Calculated properties

compound & symmetry & case & functional & result \\
\hline
InGa2N3 & P63mc & -0.5% biaxial strain parallel to (0001) & PBE & harmonic average of the effective mass of holes over crystal directions 0.239 m_0; strain-induced change in total energy 0.694 meV/atom; mean in-plane stress (negative in compression) -1.562 GPa \\
Ga2AlAs2Sb & P3m1 & - & mBJ & harmonic average of the effective mass of holes over crystal directions 0.185 m_0 \\